Simulation summary

* Ba₃MnNb₂O₉ (space group P3̄m1): r2SCAN+U E_f -3.16 eV per atom
* Cr₄Ni₁₅Ga (space group P4/mmm): r2SCAN E_f -0.04 eV per atom
* Na₂SnSe₃ (space group P2₁/c): HSE06 computed smallest direct gap 2.30 eV, computed Eg (with SOC) 2.23 eV
* Al24WB7N32 (space group P1): r2SCAN density ρ 3.62 g cm⁻³, E_compound − E_competing phases 254 meV/atom, cohesive energy 5.83 eV per atom
* SrLu₇W₈O₃₂ (space group P1): r2SCAN+U (remark: the magnetic order is undecided) net magnetization 0.02 μ_B/atom
* Ga₃₅BN₃₆ (space group P3m1): r2SCANh computed Eg (with SOC) 3.18 eV, density ρ 6.14 g cm⁻³, E_compound − E_competing phases 29 meV/atom
* Al2Mo3O12 (space group Pbcn): HSE06 computed bandgap energy 5.29 eV
* 1T-CrTe₂: r2SCAN+rVV10 exfoliation energy per unit area 27.5 meV/Å^2